Simulation summary

crystal, symmetry, system, theory, remark, result
rhombohedral O3Sc2, R-3c, "Pb on the Sc site, 25% Pb doping", DFT (r2SCAN), -, net spin moment of the cell 0.997 μB; largest spin moment on one atom 0.182 μB
trigonal Cd4S3Se, P3m1, "P on the Se site, 25% P doping", DFT-PBEsol, "doubtful: the moment doesn't fit the electron count, so bands are partly filled on this k-mesh", net spin moment of the cell 0.556 μB; largest spin moment on one atom 0.145 μB
wurtzite AsGa, -, "Pb on the Ga site, site fraction 1/24", r2SCANh, -, net spin moment of the cell 1 μB; largest spin moment on one atom 0.077 μB
GaInTe2, -, "Cd on the Ga site in a sheet, site fraction 1/9", HSE06@PBE, doubtful, net spin moment of the cell 0.990 μB
HfZrSSe3, P3m1, "neutral S vacancy, under +0.75% of biaxial strain in the (0001) plane, 24-atom cell", PBE+D3(BJ), "doubtful: the moment doesn't fit the electron count, so bands are partly filled on this k-mesh", net spin moment of the cell 1.008 μB; largest spin moment on one atom 0.127 μB
monoclinic GeSi7, Cm, "In on the Ge site, site fraction 1/4", DFT-PBEsol, doubtful, net spin moment of the cell 0.073 μB; largest spin moment on one atom 0.013 μB
monoclinic GeSi11, Cm, "neutral missing Si atom (site 9 of 11), calculated in a cell of 36 atoms", DFT (LDA), doubtful, net spin moment of the cell 0.500 μB; largest spin moment on one atom 0.081 μB
MoCr2Si6, C222, "Ta substituting for Mo, 1 in 4", DFT-PBE, "doubtful: the moment doesn't fit the electron count, so bands are partly filled on this k-mesh", net spin moment of the cell 0.578 μB; largest spin moment on one atom 0.100 μB
cubic O3W, Pm-3m, "neutral missing W atom, calculated in a cell of 32 atoms", SCAN, -, net spin moment of the cell 6 μB; largest spin moment on one atom 0.791 μB
Hf3Si3N8, R3, "C substituting for N (next to 2 Si), 1 in 16", DFT (r2SCAN), -, net spin moment of the cell 1 μB; largest spin moment on one atom 0.369 μB
tetragonal Cl7Mn2Rb3, I4/mmm, "neutral missing Rb atom (12-fold site), calculated in a cell of 24 atoms", DFT-PBE, -, net spin moment of the cell 19 μB; largest spin moment on one atom 4.211 μB
cubic AlSb, F-43m, "neutral missing Sb atom, calculated in a cell of 32 atoms", r2SCAN+D4, -, net spin moment of the cell 1 μB; largest spin moment on one atom 0.052 μB
rhombohedral GeN4Si2, R3m, "C on the N site (site 4 of 4), site fraction 1/16", DFT-PBEsol, doubtful: two programs disagree under PBEsol, net spin moment of the cell 0.375 μB
trigonal Cd3SSeTe, P3m1, "neutral missing Cd atom (next to 3 S and 1 Te), calculated in a cell of 36 atoms", vdW-DF, "doubtful: the moment doesn't fit the electron count, so bands are partly filled on this k-mesh", net spin moment of the cell 0.664 μB; largest spin moment on one atom 0.123 μB
monoclinic GeSi4, Cm, "neutral missing Si atom (site 7 of 8), calculated in a cell of 30 atoms", DFT-PBE, "doubtful: the moment doesn't fit the electron count, so bands are partly filled on this k-mesh", net spin moment of the cell 0.517 μB; largest spin moment on one atom 0.107 μB
γ-InSe, -, "Pb on the In site (site 2 of 2), site fraction 1/14", PBE+D3(BJ), doubtful, net spin moment of the cell 0.479 μB; largest spin moment on one atom 0.068 μB